Simulation summary

DFT (r2SCAN) predicts that CaAl2Si2O8 (space group P21) has a calculated band gap of 5.48 eV.
DFT (r2SCAN) gives L12 FePt₃ a maximum on-site magnetic moment of 3.60 μ_B and a magnitude of the spin polarization at the Fermi level of 0.0 %. In experiments on it, the ordered moment is 3.3 μB (Cu3Au type, for Fe, atomically ordered, neutron diffraction).
DFT (r2SCAN) predicts that FeAs (space group P63/mmc) has a formation energy of -0.06 eV per atom. As measured, FeAs (westerveldite, Pnma) has a formation enthalpy of -43.51 kJ/mol, or -0.2255 eV/atom (298.15 K).
r2SCAN+rVV10 predicts that GdI₃ (space group R3̄, rhombohedral) has a density of 5.20 g cm⁻³, an energy relative to competing phases of -183 meV per atom and a cohesive energy (E_coh) of 3.76 eV per atom. Experiment gives GdI3 (BiI3 type, R-3) a density of 5.22 g/cm³ (doped with 2% Ce).
DFT (r2SCAN) gives AuGaGd (space group Pnma, orthorhombic) a net magnetization of 0.00 μ_B/atom.
DFT (r2SCAN) predicts that NiRhZnGa (space group I-4m2) has a density of 9.74 g cm⁻³, a cohesive energy (E_coh) of 4.09 eV per atom and a density of states at the Fermi energy of 0.28 per eV per atom.
DFT-PBEsol gives Be₃CuNa₂P₃ (space group P6₃mc, hexagonal) a formation energy of -0.34 eV per atom.
r2SCAN+rVV10 gives BiCdO2Br (space group I4mm) a formation energy of -1.26 eV per atom.
DFT-PBE gives KMgNaTe₂ (space group Pbcm, orthorhombic) a bulk modulus B of 17 GPa.
hybrid DFT (HSE06) predicts that Br₆PtSn (space group R3̄, rhombohedral) has a calculated band gap of 1.13 eV.
DFT (r2SCAN) gives N₄Si₂SrZn (space group P2₁, monoclinic) a net magnetization of 0.00 μ_B/atom.
r2SCAN+D4 gives N2S4O4 (space group P-1) (no spin) a formation energy of -0.29 eV per atom.
DFT (r2SCAN) predicts that LiMn₂O₃ (space group Cmc2₁, orthorhombic) has a density of 3.96 g cm⁻³ and a cohesive energy (E_coh) of 4.71 eV per atom.
DFT (r2SCAN) predicts that NpBe2Si2 (space group C2/m) (remark: the magnetic order is undecided) has a net magnetization of 0.00 μ_B/atom.
r2SCAN+U predicts that Ca3CdCr8O16 (space group Pmm2) has a mean atomic volume of 11.7 Å³ per atom.
HSE06 with spin-orbit coupling predicts that BaBiIO₂ (space group Cmcm, orthorhombic) has a minimum direct gap minus fundamental gap from HSE06 with spin-orbit coupling of 0.19 eV and a HSE06 band gap reduction due to spin-orbit coupling of 0.22 eV.
rev-vdW-DF2 gives alpha-ZrNCl (space group Pmmn) a vacuum level difference across the freestanding monolayer of 0.00 eV.
HSEsol predicts that KAlSe2 (space group C2/c) has a net magnetization of 0.00 μ_B/atom.
r2SCAN+rVV10 gives RaMn2As2 (space group I4/mmm) a density of 6.75 g cm⁻³, an energy relative to competing phases of -195 meV per atom and a cohesive energy (E_coh) of 3.90 eV per atom.
a test of r2SCAN's magnetic order (no splitting calculated) gives stannite CoCu₂S₄Sn an average altermagnetic splitting ⟨ΔE⟩ from HSE06 of 0.000 eV.
DFT (r2SCAN) predicts that Fe₂Mn₃Se₆ (space group C2, monoclinic) has a maximum on-site magnetic moment of 4.11 μ_B and an E(lowest non-FM order) − E(FM) of -315 meV per magnetic atom.
DFT (r2SCAN) predicts that F₆SnTl₂ (space group P3̄m1, trigonal) has an electronic dielectric permittivity εel (r2SCAN meta-GGA) of 2.89.
r2SCAN+rVV10 gives CuMg(OH)2F2 (space group Fdd2) a density of 3.87 g cm⁻³ and a cohesive energy (E_coh) of 4.27 eV per atom.
r2SCAN+U predicts that F₃NaV (space group R3c, rhombohedral) has a mean atomic volume of 12.6 Å³ per atom.